Within transition-state theory on optB88-vdW//r2SCAN+rVV10 (no better than guessing on published processes), the initial uptake of tetrakis(tert-butoxo)hafnium after the inhibitor butanal (100 Pa; a layer with a one-molecule gap in each cell wherever it stays) on bare Ru(0001) versus amorphous HfO2 with 6.7 OH per nm² (precursor at 10 Pa) (remark: r2SCAN+rVV10 missed its lab check on sticking probabilities; first steps on ideal surfaces, not a film's selectivity; one patch of a glass that a learned potential made; the limits are for a further step that takes 1 s or no time; this approach missed its lab check on selectivity; uptake on HfO2 is rough; uptake on Ru(0001) may be too high) is found to have a lower bound on the orders of magnitude by which uptake is faster on Ru(0001) than on HfO2 at 150 °C of -4.3 and an upper limit of the log10 uptake-rate ratio Ru(0001)/HfO2 at 150 °C of 0.0.